Calculated properties

Q: What does rVV10 give for SnPtS₄ [P3̄m1, trigonal]?
A: The calculated band-gap energy is 0.5 eV.

Q: What does PET-MAD-S 1.6 (machine-learned potential) give for CsI [P63/mmc] (at 1 GPa)?
A: The G_Hill is 3.81 GPa, the VRH Young's modulus is 10.44 GPa, the elastic constant C11 is 13.99 GPa, the elastic constant C12 is 12.07 GPa, the elastic constant C13 is 12.10 GPa and the elastic constant C33 is 22.56 GPa.
Experimentally, CsI (cubic, Pm-3m) at ambient pressure has a shear modulus of 7.1 GPa (polycrystal, 293 K) and a Young's modulus of 18 GPa (polycrystal, 293 K).

Task: estimate the r2SCAN result for Heusler LiAg₂Sn [Fm3̄m, cubic].
Answer: bulk modulus B 69 GPa

Q: What does r2SCAN give for VTiCN [R3m, rhombohedral] (ε_[0001] = +1.2%, uniaxial)?
A: The density of states within about 0.2 eV of the Fermi energy is 0.414 states/eV per atom, the Fermi-surface average of v_F is 4.282 10⁵ m/s, the elastic strain energy is 1.927 meV/atom and the uniaxial stress (tension positive) is 6.005 GPa.

Task: estimate the PBE result for LiPtGa₂ [Fm3̄m, cubic].
Answer: density of states within about 0.2 eV of the Fermi energy 0.228 states/eV per atom and Fermi-surface average of v_F 10.81 10⁵ m/s

Task: estimate the WC result for zinc-blende GaBi (ε_[001] = -1.6%, uniaxial) (remark: doubtful: the k-mesh, or the interpolation on it, may be too coarse).
Answer: density of states within about 0.2 eV of the Fermi energy 0.117 states/eV per atom

Task: estimate the PET-OMat-S (machine-learned potential) result for SrIn₂TiO₆ [R32, rhombohedral].
Answer: lowest zone-centre optic mode frequency (negative when imaginary) -298.4 cm^-1

Q: What does PBE give for ordered Zr₀.₅Ti₀.₅Si₂ [F222, orthorhombic]?
A: The unit-cell parameter a is 4.966 angstrom, the lattice constant b is 8.493 angstrom, the cell length c is 8.810 angstrom, the volumetric mass density is 4.494 g/cc and the mean distance to the closest neighbouring atom is 2.609 angstrom.

Task: estimate the PBE result for TiO₂ [P3₁21, trigonal] (constrained to the GeO₂ lattice).
Answer: calculated band-gap energy 3.5 eV
Experimentally, unstrained TiO2 (phase not stated) has a band gap of 3.0 eV (bulk).

Task: estimate the PBE result for ZrNb₄C₂N₃ [R3̄m, rhombohedral].
Answer: volumetric mass density 7.770 g/cc, mean distance to the closest neighbouring atom 2.221 angstrom, unit-cell parameter a 3.176 angstrom, cell length c 38.82 angstrom and mean bond length between the Zr site and its 6 nearest neighbours 2.321 angstrom

Q: What does LDA give for ordered InSe₀.₅S₀.₅ [R3m, rhombohedral]?
A: The calculated band-gap energy is 0.4 eV.

Task: estimate the rev-vdW-DF2 result for tetragonal FeTe [P4/nmm, tetragonal].
Answer: unscreened plasma frequency along c 3.406 eV, ρ_0λ averaged over transport directions 20.36 10⁻¹⁶ Ω m², in-plane ρλ product 21.82 10⁻¹⁶ Ω m² and out-of-plane (c-axis) ρλ product 17.96 10⁻¹⁶ Ω m²